Simulation summary

The Y–Ti complex (Y_Al–Ti_Al) in wurtzite AlN (P6₃mc, no. 186) (charge 0, spin 1/2, about Cs symmetry, nucleus: N with 2 Al at 1.84 Å, 1 Ti at 2.01 Å and 1 Y at 2.16 Å, 2.01 Å from the atom with the most spin) was studied in hybrid DFT (HSE06), where its ¹⁴N Fermi contact hyperfine constant equals -2.88 MHz, its dipolar hyperfine coupling T of ¹⁴N (A∥ = A_iso + 2T) equals 1.76 MHz, its quadrupolar coupling constant CQ for nitrogen-14 equals -1.34 MHz, its η equals 0.29, its atomic spin population (Voronoi partitioning) equals 0.037 electrons and its s-projected spin magnetization within the atom's PAW sphere equals -0.001 electrons.